- the gas-phase ligand exchange MoO2Br2 + In(CH3)3 → MoO2(CH3)Br + In(CH3)2Br: ωB97M-V//ωB97X-D3(BJ) (remark: not checked against measurements; DFT didn't confirm the whole path; part of the path wasn't followed, so the barrier may be higher) activation enthalpy ΔH‡ at 298 K relative to separated reactants (singlet pathway) -12.3 kJ mol⁻¹
- clean bixbyite In2O3(111) surface, O atom (bonded to Mo, and to In of the surface) of intact adsorbed MoO2Cl2, coverage 0.56 per nm²: r2SCAN on r2SCAN+rVV10 geometries (remark: at best metastable, as a reacted form is lower) ground-state QTAIM charge of O -0.92 e
- an O vacancy near the interface of Al2O3 on Al0.25Ga0.75N(0001), 1.1 Å into the amorphous Al2O3 from interface 2, the N face, (000-1), of Al0.25Ga0.75N against Al2O3, total charge +2, reaction: among the atoms of H in the O vacancy + H on a nearby anion, a step that breaks Al-O, Al-O, O-Al and O-H and forms O-H: DFT-r2SCAN (remark: one path at one site in one model; a more direct path may be much lower; not checked against measurements) ΔE‡ (forward) 1.62 eV, reverse energy barrier 1.97 eV
- (101) surface of α-cristobalite SiO2 with a single-silanol density of 4.9 nm⁻², O atom (in C4H10O2Sb; bonded to C and Sb; accepting an H bond from O) of the adsorbed product of the step O-H* + Sb(OEt)3 → O-Sb(OEt)2* + EtOH, coverage 0.61 per nm²: r2SCAN ΔSCF on r2SCAN+rVV10 geometries (remark: its lab check passed, but had no case like this; the product may have lower forms; less sure, as electrons probably drifted into a level that the hole pulls down) BE(O 1s) relative to E_vac of the surface prior to adsorption (single-line experimental calibration) 537.19 eV, O 1s core-level shift with respect to the substrate line -0.78 eV, O 1s final-state shift vs. the substrate line -0.68 eV
- Ge(110) with a full layer of H, one on each top Ge atom, etch step (*Ge)(*GeH)2GeCl + Cl(g) → (*GeH)2GeCl2 + *Ge• (Cl• breaking the Ge-Ge back bond), 1.36 nm² cell: r2SCAN+rVV10 (remark: this method missed its lab check on barriers; no saddle was found; semilocal DFT tends to lower or remove radicals' barriers) reaction barrier with respect to the path's starting point 0.00 eV
- InP (indium monophosphide) (F-43m), As_P substitutional defect at a 30° Shockley partial with In core, Burgers vector 1/6⟨112⟩, line along ⟨110⟩, glide plane (111), core structure: glide set, with its core atoms paired along the line, one defect per 16.7 Å of line: DFT-r2SCAN nearest-neighbour distance of As in the bulk, charge state 0 2.62 angstrom, q_Löwdin(As), bulk, defect charge 0 -0.26 e, ΔV_rel (bulk, q = 0) 5.1 Å³
- amorphous indium-gallium oxide (1:5 In:Ga), O atom (bonded to 1 In and 2 Ga at 1.84 to 2.36 Å), defect-free, quenched sample 5: HSE06 on r2SCAN geometries (remark: such values missed their lab check; a learned potential made the glass) electric quadrupole coupling constant C_Q of the O-17 nucleus 4.18 MHz
- amorphous gallium-zinc oxide (1:1 Ga:Zn), Zn atom (bonded to 4 O; 2.53 Å from the defect) at interstitial H (charge +1; as a hydroxyl; nearest metals Zn at 2.2 Å, Zn at 2.5 Å, Ga at 2.7 Å, Zn at 2.7 Å and Ga at 2.8 Å): DFT-r2SCAN (remark: such values missed their lab check; a learned potential made the glass; includes a lasting rearrangement of the glass) QCC C_Q for Zn-67 23.7 MHz, EFG asymmetry parameter η 0.80
- amorphous indium-zinc oxide (2:1 In:Zn), O atom (neighbours In at 2.04 Å (which has 4 O), In at 2.11 Å (5 O), In at 2.30 Å (5 O), In at 2.35 Å (6 O); 2.62 Å from the defect) at an O vacancy holding one H (charge +1; as H on metal; the missing O was bonded to 3 In and 1 Zn; nearest metals In at 1.9 Å, In at 2.3 Å, In at 2.3 Å, Zn at 2.7 Å and In at 3.3 Å): DFT-r2SCAN (remark: not checked against measurements; a learned potential made the glass; without the cell's charged background, about 0.2 eV higher per unit of positive charge; with the core hole its sign may differ) initial-state O 1s core-level shift (CLS) from the mean O binding energy in the defect-free film 0.21 eV, ΔE_B(O 1s, initial state) with respect to the same site in the defect-free cell 0.30 eV
- amorphous multicomponent oxide with In, Ga and Zn cations in a mole ratio of 3:1:1, In atom (with a share of the trapped electrons; neighbours O at 2.06, 2.20, 2.27 and 2.40 Å; nearest metal Zn at 2.57 Å; 1.93 Å from the defect) at an O vacancy (charge 0; the missing O was bonded to 2 In and 2 Zn; nearest metals Zn at 1.5 Å, In at 1.9 Å, In at 2.3 Å, Zn at 2.3 Å and Zn at 3.5 Å): DFT-r2SCAN (remark: such values missed their lab check, which had only other elements; a learned potential made the glass; it may ionize in a larger cell) C_Q(¹¹⁵In) -382 MHz, EFG asymmetry parameter η 0.68
- bixbyite yttrium(III) oxide, Zr_Y–Zr_Y center, charge -1, spin 1/2, on the Y site with 6 O at a mean 2.28 Å and the Y site with 6 O at a mean 2.28 Å, about C1 symmetry, nucleus: Y with 6 O at 2.25 to 2.36 Å, 3.76 Å from the atom with the most spin: r2SCAN on HSE06 geometries N↑ − N↓ in the atom's Voronoi cell 0.062 electrons
- TiO2 in the anatase structure with 1 interstitial B accompanying 3 B-for-Ti substitution per 16 formula units, lowest arrangement found, stress-free: DFT-PBEsol (remark: the same calculation in r2SCAN+rVV10 missed its lab check; the rutile cell can't hold a distortion that may lower it; these methods wrongly put other TiO2 phases below rutile) ΔE_tot w.r.t. the rutile-type phase 9.4 meV per formula unit
- zinc-blende boron nitride, Mg_B–C_B center, charge -2: DFT-r2SCAN Bader effective charge of an individual N atom at a distance of 2.6 Å from the defect center -2.24 e, Bader effective charge of an individual B atom at a distance of 2.6 Å from the defect center 2.21 e, Bader effective charge of an individual N atom at a distance of 2.7 Å from the defect center -1.86 e, B QTAIM charge (single atom, 2.7 Å from the defect centre, lower-valued of 2 site types there) 2.09 e, B QTAIM charge (single atom, 2.7 Å from the defect centre, higher-valued of 2 site types there) 2.20 e, Bader effective charge of an individual N atom at a distance of 2.9 Å from the defect center -2.23 e
- gaseous CuCl(OH), name: chloro(hydroxo)copper: binary-encounter-Bethe (BEB) theory on G0W0 levels//ωB97X-D3(BJ) (remark: not checked against measurements) peak electron-impact TICS 8.29 Å², energy of the electron-impact ionisation cross-section maximum 96 eV
- Ru(acac)2(CO)2 adsorbed on Ru(10-15) precovered with 1.2 acac per nm², 1.69 nm² cell, acac: acetylacetonate: rev-vdW-DF2 (remark: this method missed its lab check on clean surfaces; an adsorbed state may be short-lived; it binds differently on the clean surface) adsorption energy penalty vs. the clean surface (positive = weaker binding) 0.63 eV
- CHF3 on GaN(0001) with the top Ga atoms 75% OH- and 25% H2O-covered, coverage 0.95 per nm², intact: RPBE-D3//r2SCAN+rVV10 (remark: not checked against measurements; the slab has an unscreened polarization field; the surface is metastable, as it has a lower form) adsorption energy, defined as E(adsorbate/surface) − E(surface) − E(free adsorbate) -0.24 eV